First-principles data

PBEsol run on CdSeMoO6, 2D sheet, -3% biaxial strain in its plane (remark: doubtful) finished: reciprocal of the direction-averaged inverse hole effective mass = 3.459 m_e
PBE run on SrPbZr2O6 [Pmm2], +1.6% biaxial strain in the (010) plane, other dimensions held finished: strain energy = 5.673 meV per atom, mean biaxial stress (tension positive) = 3.832 GPa
PBEsol run on rhombohedral ordered Hf0.5Zr0.5C [R-3m], -2% biaxial strain in the (0001) plane finished: cell length a = 3.214 Å, lattice parameter c = 16.25 Å, mass density = 10.07 g cm⁻³, average distance from each atom to its closest neighbor = 2.292 Å, shortest center-to-vertex distance in the C coordination polyhedron = 2.286 Å, largest C–ligand distance in the first coordination shell = 2.309 Å
PBEsol run on trigonal ordered Al0.25Ga0.75N [P3m1], -1.5% uniaxial strain along [11-20] finished: reciprocal of the direction-averaged inverse hole effective mass = 0.519 m_e, strain energy = 2.360 meV per atom, stress along the uniaxial loading direction (positive for tension) = -4.550 GPa
TPSS run on orthorhombic Sn2GePb7 [Imm2] (remark: doubtful: it includes the strain energy of another functional's geometry) finished: formation enthalpy = 0.31 eV per atom
PBE run on trigonal Co5Ag6Cu [P3m1], -1.2% biaxial strain in the (10-10) plane finished: cell volume per atom = 14.4 Å3/atom
PBEsol run on trigonal LaIn2N3 [P-3m1] finished: K_0 = 152 GPa
PBE+D4 run on β-InSe finished: lowest ω_opt(Γ) (< 0 if imaginary) = 10.04 cm^-1
SevenNet-0 (machine-learned potential) run on InBP2 [P-4m2], +2% biaxial strain in the (001) plane finished: lowest ω_opt(Γ) (< 0 if imaginary) = 137.1 cm^-1
r²SCAN run on orthorhombic La2YTaO7 [Cmmm] finished: reciprocal of the direction-averaged inverse hole effective mass = 2.039 m_e
SCAN run on rhombohedral Sc4YN5 [R-3m] (remark: doubtful: it includes the strain energy of another functional's geometry) finished: formation enthalpy = -2.15 eV per atom
r²SCAN run on hexagonal Ti3C2Ge [P63/mmc] (remark: doubtful: the average over energy may be far from the value at the Fermi level itself, and can even change the other way) finished: near-Fermi-level density of states (DOS, window half-width ≈ 0.4 eV) = 0.299 states/eV per atom